Computed values

bare (101) surface of anatase TiO2, ordered monolayer of the carboxylic acid C13H10O2 (R-COOH → RCOO* + H*, R = biphenyl-4-yl, H* on a surface anion); optB88-vdW on rev-vdW-DF2 geometries (remark: not checked against measurements; a small difference, which magnifies errors; at one density or more, protons moved, so the layer isn't quite the equation's product); reaction energy per added molecule (on going from 2.58 to 3.45 per nm², negative if favourable): -2.5 eV; reaction energy per added molecule (on going from 3.45 to 5.17 per nm², negative if favourable): -1.0 eV
Pt_Si defect in the topmost plane of the Si-terminated (110) surface of Mo3Si; BEEF-vdW on rescaled rev-vdW-DF2 geometries (remark: the same calculation in rev-vdW-DF2 missed its lab check on pure metals); substitution energy (Pt taken from solid Pt, Si returned to solid Si): 1.02 eV; segregation energy (from the like site 3.2 Å deep, negative if this site is favored): 0.12 eV
4H-SiC [P63mc], Os on Si's site, on the hexagonal site of Si, net spin 0 μB at charge 0 and 1 μB at charge -1; DFT (r2SCAN) (remark: such barriers missed their lab check, and real ones can be far lower); classical capture barrier from the configuration-coordinate curves (electron capture at charge 0): 0.00 eV; Marcus capture barrier (electron capture at charge 0): 0.00 eV
dimer-reconstructed Si(100)-(2×1) surface with each dimer atom capped by one F, etch step (*Ge)SiF3 + HF(g) → *GeH + SiF4(g) (HF breaking the last Si-Ge back bond; once the site has reacted with 2 F2; Ge in place of two of the site's Si neighbours), 1.18 nm² cell; RPBE//r2SCAN+rVV10 (remark: r2SCAN+rVV10 missed its lab check on barriers; a barrierless path may exist; a higher saddle may lie on the way; a lower path may exist; other bonds change too; the saddle covers only a later part of the step; the saddle covers only part of the step); reverse barrier (from the adsorbed products): 2.15 eV